First-principles data

According to HSE06 + SOC, the interface of GaAs with In$_{0.125}$Ga$_{0.875}$As$_{0.875}$P$_{0.125}$ grown on GaAs(001) has a ΔE$_{c}$ (In$_{0.125}$Ga$_{0.875}$As$_{0.875}$P$_{0.125}$ relative to GaAs) of -0.0813 eV, a ΔE$_{v}$ (GaAs relative to In$_{0.125}$Ga$_{0.875}$As$_{0.875}$P$_{0.125}$) of 0.00114 eV, a computed E$_{g}$(GaAs) of 1.30 eV and a computed E$_{g}$(In$_{0.125}$Ga$_{0.875}$As$_{0.875}$P$_{0.125}$) of 1.22 eV.

According to HSE06 + SOC, the interface of InAs$_{1-x}$P$_{x}$ (x = 0.6875) with InP grown on GaP$_{0.25}$Sb$_{0.75}$(110) has a ΔE$_{c}$ (InP relative to InAs$_{0.3125}$P$_{0.6875}$) of 0.0941 eV, a ΔE$_{v}$ (InAs$_{0.3125}$P$_{0.6875}$ relative to InP) of 0.147 eV, a computed E$_{g}$(InAs$_{0.3125}$P$_{0.6875}$) of 1.01 eV and a computed E$_{g}$(InP) of 1.25 eV.

According to HSE06 + SOC, the interface of AlAs$_{1-x}$P$_{x}$ (x = 0.4375) with GaAs grown on GaAs(001) has a ΔE$_{c}$ (GaAs relative to AlAs$_{0.5625}$P$_{0.4375}$) of 0.120 eV, a ΔE$_{v}$ (AlAs$_{0.5625}$P$_{0.4375}$ relative to GaAs) of -0.730 eV, a computed E$_{g}$(AlAs$_{0.5625}$P$_{0.4375}$) of 1.91 eV and a computed E$_{g}$(GaAs) of 1.30 eV.

According to a dielectric-dependent hybrid + SOC, the interface of LaGaO$_{3}$ with CaTiO$_{3}$ grown on SrTiO$_{3}$(001) (remark: this method failed a lab check: barrier for electrons) has a ΔE$_{c}$ (CaTiO$_{3}$ relative to LaGaO$_{3}$) of -1.75 eV.

At the a dielectric-dependent hybrid + SOC level, the interface of PbZr$_{x}$Sn$_{1-x}$O$_{3}$ (x = 0.5) with Ba$_{x}$Pb$_{1-x}$SnO$_{3}$ (x = 0.5) grown on Ba$_{0.5}$Pb$_{0.5}$SnO$_{3}$(001) (remark: this method failed a lab check: barrier for electrons) shows a ΔE$_{c}$ (Ba$_{0.5}$Pb$_{0.5}$SnO$_{3}$ relative to PbZr$_{0.5}$Sn$_{0.5}$O$_{3}$) of -1.23 eV.

According to HSE06 + SOC, the interface of InAs$_{1-x}$P$_{x}$ (x = 0.875) with In$_{x}$Ga$_{1-x}$As (x = 0.4375) grown on InP(001) has a ΔE$_{c}$ (In$_{0.4375}$Ga$_{0.5625}$As relative to InAs$_{0.125}$P$_{0.875}$) of -0.238 eV, a ΔE$_{v}$ (InAs$_{0.125}$P$_{0.875}$ relative to In$_{0.4375}$Ga$_{0.5625}$As) of -0.369 eV, a computed E$_{g}$(InAs$_{0.125}$P$_{0.875}$) of 1.23 eV and a computed E$_{g}$(In$_{0.4375}$Ga$_{0.5625}$As) of 0.627 eV.

At the HSE06 + SOC level, the interface of In$_{0.5625}$Al$_{0.4375}$As$_{0.4375}$P$_{0.5625}$ with In$_{0.5}$Al$_{0.3125}$Ga$_{0.1875}$As$_{0.8125}$P$_{0.1875}$ grown on AlP$_{0.375}$Sb$_{0.625}$(110) shows a ΔE$_{c}$ (In$_{0.5}$Al$_{0.3125}$Ga$_{0.1875}$As$_{0.8125}$P$_{0.1875}$ relative to In$_{0.5625}$Al$_{0.4375}$As$_{0.4375}$P$_{0.5625}$) of -0.222 eV, a ΔE$_{v}$ (In$_{0.5625}$Al$_{0.4375}$As$_{0.4375}$P$_{0.5625}$ relative to In$_{0.5}$Al$_{0.3125}$Ga$_{0.1875}$As$_{0.8125}$P$_{0.1875}$) of -0.162 eV, a computed E$_{g}$(In$_{0.5625}$Al$_{0.4375}$As$_{0.4375}$P$_{0.5625}$) of 1.54 eV and a computed E$_{g}$(In$_{0.5}$Al$_{0.3125}$Ga$_{0.1875}$As$_{0.8125}$P$_{0.1875}$) of 1.15 eV.

At the a dielectric-dependent hybrid + SOC level, KTa0.75Sb0.25O3/KNbO3 on CaZrO3(001) (remark: this method failed a lab check: barrier for electrons) shows a ΔE$_{c}$ (KNbO$_{3}$ relative to KTa$_{0.75}$Sb$_{0.25}$O$_{3}$) of -0.855 eV.

At the HSE06 + SOC level, the interface of GaAs with Al$_{x}$Ga$_{1-x}$As (x = 0.4375) grown on Al$_{0.4375}$Ga$_{0.5625}$As(001) shows a ΔE$_{c}$ (Al$_{0.4375}$Ga$_{0.5625}$As relative to GaAs) of 0.358 eV, a ΔE$_{v}$ (GaAs relative to Al$_{0.4375}$Ga$_{0.5625}$As) of 0.262 eV, a computed E$_{g}$(GaAs) of 1.29 eV and a computed E$_{g}$(Al$_{0.4375}$Ga$_{0.5625}$As) of 1.91 eV.

At the HSE06 + SOC level, the interface of ZnSe with Zn$_{x}$Cd$_{1-x}$Se (x = 0.625) grown on ZnSe(001) shows a ΔE$_{c}$ (Zn$_{0.625}$Cd$_{0.375}$Se relative to ZnSe) of -0.416 eV, a ΔE$_{v}$ (ZnSe relative to Zn$_{0.625}$Cd$_{0.375}$Se) of -0.0879 eV, a computed E$_{g}$(ZnSe) of 2.32 eV and a computed E$_{g}$(Zn$_{0.625}$Cd$_{0.375}$Se) of 1.82 eV.

At the HSE06 + SOC level, the interface of Cd$_{x}$Zn$_{1-x}$O (x = 0.125) with ZnO grown on GaN(0001) shows a ΔE$_{c}$ (ZnO relative to Cd$_{0.125}$Zn$_{0.875}$O) of 0.313 eV, a computed E$_{g}$(Cd$_{0.125}$Zn$_{0.875}$O) of 2.10 eV and a computed E$_{g}$(ZnO) of 2.46 eV.

At the HSE06 + SOC level, Ge0.875Sn0.125/Si0.34375Ge0.65625 on Ge(001) shows a ΔE$_{c}$ (Si$_{0.34375}$Ge$_{0.65625}$ relative to Ge$_{0.875}$Sn$_{0.125}$) of -0.101 eV, a ΔE$_{v}$ (Ge$_{0.875}$Sn$_{0.125}$ relative to Si$_{0.34375}$Ge$_{0.65625}$) of 0.455 eV and a computed E$_{g}$(Si$_{0.34375}$Ge$_{0.65625}$) of 0.737 eV.

At the HSE06 + SOC level, the interface of Al$_{x}$Ga$_{1-x}$N (x = 0.0625) with AlN grown on Al$_{0.4375}$Ga$_{0.5625}$N(0001) shows a ΔE$_{c}$ (AlN relative to Al$_{0.0625}$Ga$_{0.9375}$N) of 1.30 eV, a computed E$_{g}$(Al$_{0.0625}$Ga$_{0.9375}$N) of 3.41 eV and a computed E$_{g}$(AlN) of 5.32 eV.

At the HSE06 + SOC level, the interface of In$_{x}$Ga$_{1-x}$As (x = 0.4375) with In$_{0.4375}$Al$_{0.5}$Ga$_{0.0625}$As$_{0.25}$P$_{0.75}$ grown on GaAs(001) shows a ΔE$_{c}$ (In$_{0.4375}$Al$_{0.5}$Ga$_{0.0625}$As$_{0.25}$P$_{0.75}$ relative to In$_{0.4375}$Ga$_{0.5625}$As) of 0.539 eV, a ΔE$_{v}$ (In$_{0.4375}$Ga$_{0.5625}$As relative to In$_{0.4375}$Al$_{0.5}$Ga$_{0.0625}$As$_{0.25}$P$_{0.75}$) of 0.755 eV, a computed E$_{g}$(In$_{0.4375}$Ga$_{0.5625}$As) of 0.784 eV and a computed E$_{g}$(In$_{0.4375}$Al$_{0.5}$Ga$_{0.0625}$As$_{0.25}$P$_{0.75}$) of 2.08 eV.

At the HSE06 + SOC level, the interface of Ge with Al$_{0.3125}$Ga$_{0.6875}$As$_{0.4375}$P$_{0.5625}$ grown on GaAs(110) (remark: this method failed a lab check: barrier for electrons) shows a ΔE$_{c}$ (Al$_{0.3125}$Ga$_{0.6875}$As$_{0.4375}$P$_{0.5625}$ relative to Ge) of 0.270 eV.

At the HSE06 + SOC level, the interface of In$_{x}$Ga$_{1-x}$As (x = 0.125) with In$_{0.25}$Al$_{0.75}$As$_{0.75}$P$_{0.25}$ grown on GaAs(001) shows a ΔE$_{c}$ (In$_{0.25}$Al$_{0.75}$As$_{0.75}$P$_{0.25}$ relative to In$_{0.125}$Ga$_{0.875}$As) of 0.302 eV, a ΔE$_{v}$ (In$_{0.125}$Ga$_{0.875}$As relative to In$_{0.25}$Al$_{0.75}$As$_{0.75}$P$_{0.25}$) of 0.517 eV, a computed E$_{g}$(In$_{0.125}$Ga$_{0.875}$As) of 1.09 eV and a computed E$_{g}$(In$_{0.25}$Al$_{0.75}$As$_{0.75}$P$_{0.25}$) of 1.91 eV.